First-principles data

* Ge6Si5C [P3m1], -1.6% (11-20) biaxial strain: SevenNet-0 (machine-learned potential) energy relative to the unstrained cell 4.155 meV/atom, mean in-plane stress, positive in tension -2.054 GPa
* 10H-SiC [P3m1], +1.2% (0001) biaxial strain: MEAM (force field) energy relative to the unstrained cell 5.521 meV/atom, mean in-plane stress, positive in tension 7.018 GPa
* NaNbS2 [P63/mmc], -2.25% (0001) biaxial strain: revPBE energy relative to the unstrained cell 11.22 meV/atom, mean in-plane stress, positive in tension -4.455 GPa
* TiCu [P-6m2], -1.6% (0001) biaxial strain: PBEsol (remark: doubtful) energy relative to the unstrained cell 5.632 meV/atom
* WMo3S6Te2 [Imm2], +1.5% (010) biaxial strain: PET-OMAD-S+D3(BJ) (machine-learned potential) energy relative to the unstrained cell 6.559 meV/atom, mean in-plane stress, positive in tension 3.678 GPa
* HgZnS2 [P3m1], uniaxial [0001] strain of +1.6%, laterally clamped: PW91 energy relative to the unstrained cell 2.079 meV/atom, uniaxial stress, positive in tension 1.796 GPa
* CuZnS2 [Pmc21], under uniaxial strain of -1.5% in the [100] direction: PET-OMAD-S (machine-learned potential) energy relative to the unstrained cell 0.672 meV/atom, uniaxial stress, positive in tension -0.767 GPa
* Li7TaO6 [R3], -0.5% uniaxial strain along [0001]: MACE-MPA-0 (machine-learned potential) energy relative to the unstrained cell 0.104 meV/atom, uniaxial stress, positive in tension -0.694 GPa
* rock-salt CaS, [110], [001] shear strain component = +6.75%: PBE energy relative to the unstrained cell 11.10 meV/atom, shear stress 2.255 GPa
* Ga3AlSb4 [Amm2], uniaxial [010] strain of +2%, laterally clamped: PET-MAD-S 1.6 (machine-learned potential) energy relative to the unstrained cell 3.262 meV/atom, uniaxial stress, positive in tension 1.782 GPa
* CdHgSTe [P3m1], +1.6% biaxial strain parallel to (0001), zero out-of-plane strain: PBE energy relative to the unstrained cell 4.302 meV/atom, mean in-plane stress, positive in tension 1.304 GPa
* Ga3AlO6 [R3], under uniaxial strain of +2.4% in the [11-20] direction: SevenNet-l3i5 (machine-learned potential) energy relative to the unstrained cell 4.726 meV/atom, uniaxial stress, positive in tension 6.489 GPa